Simulation summary

MgCdGe in F-43m, +2.25% axial strain along [111] at fixed cross-section by HSE06 hybrid DFT -> computed band gap 0.0 eV
Y4C3 in I-43d by PBE0 -> computed band gap 1.8 eV
Mg5ZnSe3Te3 in P3m1, -0.75% biaxial strain in the (11-20) plane by DFT (PBEsol) -> computed band gap 1.6 eV
Pb7S3Se3Te in R3m by r2SCAN meta-GGA -> computed band gap 0.7 eV
HfMoSn2S8 in C2/m, +1.6% equibiaxial strain in (001) by r2SCAN-L -> computed band gap 0.0 eV
In3IrO6 in R-3 by evGW0@r2SCAN -> computed band gap 1.0 eV
Mn3Ga in P6_3/mmc, under 6 GPa pressure by DFT-LDA (remark: not the ground state) -> computed band gap 0.0 eV; vs experiment: Mn3Ga (tetragonal DO22, I4/mmm) at ambient pressure: band gap = 0 eV (a metal, no gap)
CuAl2GeO6 in P-3m1 by rev-vdW-DF2 -> computed band gap 0.0 eV
Bi4Sb3Se in Pm by PBEsol+D3(BJ) -> computed band gap 0.0 eV
Co9AuSn2 in P-3m1 by HSE12s -> computed band gap 0.0 eV
Ta3NbO10 in P1, -3% uniaxial strain along [100] by GW (G₀W₀@PBEsol) -> computed band gap 4.3 eV
Cu2HgSnSeTe3 in Cm by HSE06 hybrid DFT (remark: doubtful) -> computed band gap 0.3 eV